Computed values

Formula & Symmetry & Case & Functional & D(E) averaged from about 0.4 eV below to about 0.4 eV above E$_F$ [states/eV per atom] \\
\hline
Ni3C & P6322 & neutral C-on-Ni antisite, 24-atom cell & HSE06 & 0.359 \\
Ge$_7$Si$_4$C & Cm, No. 8 & neutral H interstitial defect, 36-site supercell & r2SCAN+SOC & 0.098 \\